DFT results

Within r2SCAN-L, Sr2Zn3Al4Si (P-4m2) is found to have a DOS near EF (about ±0.4 eV) of 0.318 states/eV per atom.
Within SevenNet-l3i5 (machine-learned potential), the (10-10) surface of trigonal HfZr2Co3 (P-3m1) (d_slab = 11.5 Å) is found to have an E_surf of 1.36 J/m^2.